Calculated properties

compound & symmetry & system & experiment & method & remark & result \\
\hline
HfTi4C2N3 & R3m & Sn substituting for Ti (site 3 of 4), 1 in 16 & - & DFT-r2SCAN & - & substitution energy 6.42 eV \\
Nb$_{3}$C$_{2}$(0001) surface & R$\bar{3}$c, no. 167 & 7.5 Å slab & - & DFT-HSE06 & - & theoretical band gap 0.00 eV \\
Sc2Rh6B & Fm-3m & (111) surface, 13.7 Å film & - & HSEsol & doubtful: it includes the strain energy of another functional's geometry & surface energy 2.48 J/m² \\
NbNiSi$_{2}$(100) surface & P4/nmm, no. 129 & 8.9 Å slab & - & HISS & - & net magnetic moment 0.24 μB per atom \\
Sc$_{4}$Ir$_{3}$Ag(11$\bar{2}$0) surface & R$\bar{3}$m, no. 166 & 11.4 Å slab & - & vdW-DF3-opt2 & - & work function 4.13 eV \\
BaPd$_{8}$P$_{2}$(001) surface & C2/m, no. 12 & 15.0 Å slab & - & DFT-PBEsol & - & work function 4.84 eV \\
CoIn(10$\bar{1}$0) surface & P6/mmm, no. 191 & 10.4 Å slab & - & DFT-HSE06 & - & work function 4.23 eV \\
CaMgBi$_{2}$ & P4/nmm, no. 129 & - & - & DFT-r2SCAN & - & lattice constant a 4.553 Å; lattice constant c 11.57 Å; density 6.677 g/cm³; mean distance to the nearest neighbour 3.140 Å; mean distance from Ca to its 12 nearest neighbours 3.622 Å \\
wurtzite MgSe & - & Sn-for-Se substitution (SnSe), site fraction 1/24 & - & DFT-r2SCAN & - & lattice constant a 4.252 Å; lattice constant c 6.821 Å; mean distance from the doped site to its 4 nearest neighbours 2.832 Å; change in volume per atom 1.510 % \\
Cu & Fm-3m & Be substituting for Cu, 6.25% Be & - & DFT-r2SCAN & - & density of states within about 0.4 eV of the Fermi level 0.288 states/eV per atom \\
Cu2Al3 & P-3m1 & Cd substituting for Al (11-fold site), 1 in 18 & - & DFT-r2SCAN & - & density of states within about 0.4 eV of the Fermi level 0.238 states/eV per atom \\
NbOCl$_{2}$Br & C2, no. 5 & neutral O vacancy (VO), 30-atom supercell & - & HSE06+D3(BJ) & - & theoretical widest gap near the Fermi level 1.678 eV; theoretical gap between filled and empty levels 0.470 eV; net spin moment of the cell 2 μB; largest spin moment on one atom 0.428 μB \\
TaGe2 & Fmmm & - & TaGe2 (CrSi2 type, P6222): density = 11.28 g/cm³ (pycnometric) & DFT-r2SCAN & - & lattice constant a 4.775 Å; lattice constant b 4.781 Å; lattice constant c 8.458 Å; density 11.22 g/cm³; mean distance to the nearest neighbour 2.761 Å; mean distance from Ge to its 10 nearest neighbours 2.786 Å \\
Ga$_{2}$STe$_{2}$(100) surface & Imm2, no. 44 & 10.3 Å slab & - & DFT-PBEsol & - & theoretical band gap 1.22 eV \\
Mo2C & Pbcn & - & - & WC & - & density of states within about 0.4 eV of the Fermi level 0.579 states/eV per atom \\
TiNbWN$_{3}$ & P$\bar{6}$, no. 174 & neutral Nb vacancy (VNb), 36-atom supercell, referenced to the pure elements & - & DFT-PBEsol & - & formation energy 3.74 eV \\
In$_{2}$Ga$_{5}$GeP$_{2}$Sb$_{6}$ & Cm, no. 8 & middle impurity pair & - & DFT-PBEsol & - & density of states within about 0.4 eV of the Fermi level 0.095 states/eV per atom; interaction energy of the pair (negative for attraction) -0.236 eV \\
LaAgOSe & P4/nmm & - & - & r²SCAN+D3(BJ)-ATM & - & mean electron effective mass 0.30 electron masses \\
Zr$_{3}$VIn$_{2}$C$_{2}$ & P3m1, no. 156 & - & - & MACE-MPA-0 (machine-learned potential) & - & lowest optical phonon at the zone centre (negative if imaginary) 57.69 cm⁻¹ \\
Ca$_{6}$PdBi$_{2}$ & P$\bar{6}$2m, no. 189 & - & - & DFT-HSE06 & doubtful: it includes the strain energy of another functional's geometry & formation energy -0.74 eV per atom \\
InAl$_{5}$N$_{5}$As & P3m1, no. 156 & Si-for-N substitution (SiN) (site 1 of 5), site fraction 1/15 & - & DFT-r2SCAN & - & substitution energy 4.56 eV \\
Hf$_{2}$Fe$_{3}$Sn & P6$_{3}$/mmc, no. 194 & - & - & DFT-HSE06 & - & theoretical band gap 0.00 eV \\
Ti$_{8}$C$_{3}$N$_{2}$(110) surface & C2/m, no. 12 & 10.2 Å slab & - & r²SCAN+D3(BJ)-ATM & - & theoretical band gap 0.00 eV \\
RbScTe$_{2}$(11$\bar{2}$0) surface & R$\bar{3}$m, no. 166 & 8.5 Å slab & - & DFT-r2SCAN & - & electron affinity 2.86 eV \\